First-principles data

When a Cl atom (bonded to W, and to 2 Cu of the surface; one of 2 alike) of intact adsorbed WCl5 on bare Cu(111) slab (adsorbate coverage of 1.14 per nm²) is calculated with RPBE ΔSCF on r2SCAN+rVV10 geometries (remark: not checked against measurements; may be in another magnetic state), the core-level Cl 2p3/2 binding-energy shift (relative to Cl bonded to H in gaseous HCl, after adding the adsorbate-free surface's work function) is -4.54 eV.
We ran PBEsol ΔSCF on r2SCAN+rVV10 geometries on a Cl atom (in Cl3Ta; bonded to Ta) of reacted TaCl5 (split into Cl3Ta (on Ta) and 2 × Cl (on Ta)) on bare Ta(110) slab (adsorbate coverage of 0.81 per nm²) (remark: not checked against measurements; other products may be lower) and found that its core-level Cl 2p3/2 binding-energy shift (relative to Cl bonded to Ta in gaseous TaCl5, a mean over 5 such atoms, after adding the adsorbate-free surface's work function) is -2.42 eV.